Computed values

When interstitial Li in Ta (P42/mnm) is calculated with optB86b-vdW on r2SCAN geometries (remark: not checked against measurements), the solution energy of Li relative to bulk Li is 2.99 eV.

We ran r2SCAN+rVV10 on rescaled r2SCAN geometries on Ar bound to the Ir vacancy in iridium(IV) oxide (P4<sub>2</sub>/mnm) (Ar adjacent to 6 O, incl. Ir vacancy formation, μ_Ar from Ar(g), μ_Ir from pure Ir) (remark: not checked against measurements) and found that its solution energy without ZPE correction is 8.49 eV and its ZPE-corrected solution energy (ZPE from r2SCAN) is 8.54 eV.